We ran ωB97M-V//ωB97X-D3(BJ) on the TaH₄ + H channel of gas-phase TaH₅ dissociation (remark: not checked against measurements) and found that its BDE at 0 K is 2.63 eV. We ran B2GP-PLYP-D3(BJ)//ωB97X-D3(BJ) on the gas-phase dissociation RuCpH(CO)2 → RuH(CO)2 + Cp (remark: not checked against measurements) and found that its BDE at 0 K is 5.00 eV. We ran CCSD(T)//ωB97X-D3(BJ) on the gas-phase dissociation AlMe2F → AlMeF + CH3 (remark: not checked against measurements) and found that its BDE at 0 K is 3.56 eV. We ran CCSD(T)//ωB97X-D3(BJ) on vapor-phase AlCl(NH₂)₂ splitting into neutral AlCl(NH₂) and NH₂ fragments (remark: not checked against measurements) and found that its BDE at 0 K is 4.60 eV. When the SiBr₃ + Cl channel of gas-phase SiClBr₃ dissociation is calculated with r2SCAN-D4//ωB97X-D3(BJ) (remark: not checked against measurements), the BDE at 0 K is 4.35 eV. We ran r2SCAN-D4//ωB97X-D3(BJ) on the gas-phase dissociation CNMe → CN + CH3 (parent molecule: methyl isocyanide) (remark: not checked against measurements) and found that its BDE at 0 K is 4.01 eV. When the unimolecular gas-phase decomposition of Si(NiPr₂) to Si + NiPr₂ is calculated with B2GP-PLYP-D3(BJ)//ωB97X-D3(BJ) (remark: not checked against measurements), the BDE at 0 K is 3.89 eV. We ran CCSD(T)//ωB97X-D3(BJ) on vapor-phase ZnCl(OSiH₃) splitting into neutral ZnCl and SiH₃O fragments (remark: not checked against measurements) and found that its BDE at 0 K is 4.62 eV. When the gas-phase dissociation GaMe(O2CH) → GaMe + O2CH is calculated with ωB97M-V//ωB97X-D3(BJ) (remark: not checked against measurements), the BDE at 0 K is 3.14 eV. When the gas-phase dissociation SiF(NH2) → Si(NH2) + F is calculated with B2GP-PLYP-D3(BJ)//ωB97X-D3(BJ) (remark: not checked against measurements), the BDE at 0 K is 6.27 eV. We ran PBE0-D3(BJ)//ωB97X-D3(BJ) on the gas-phase dissociation HfCl3(Me-amd) → HfCl2(Me-amd) + Cl (Me-amd: N,N'-dimethylacetamidinato) (remark: not checked against measurements) and found that its BDE at 0 K is 5.15 eV. We ran CCSD(T)//ωB97X-D3(BJ) on the TaFCl₃ + F channel of gas-phase TaF₂Cl₃ dissociation (remark: not checked against measurements) and found that its BDE at 0 K is 5.60 eV. We ran PBE0-D3(BJ)//ωB97X-D3(BJ) on the gas-phase dissociation SiMe3(SH) → SiMe2(SH) + CH3 (remark: not checked against measurements) and found that its BDE at 0 K is 3.72 eV. When the gas-phase dissociation SnMe3(NEt2) → SnMe2(NEt2) + CH3 is calculated with PBE0-D3(BJ)//ωB97X-D3(BJ) (remark: not checked against measurements), the BDE at 0 K is 2.71 eV. We ran B2GP-PLYP-D3(BJ)//ωB97X-D3(BJ) on the gas-phase dissociation SnH3(OMe) → SnH3 + OCH3 (remark: not checked against measurements) and found that its BDE at 0 K is 3.31 eV. When the gas-phase dissociation PH2Et → PHEt + H is calculated with r2SCAN-D4//ωB97X-D3(BJ) (remark: not checked against measurements), the BDE at 0 K is 3.31 eV.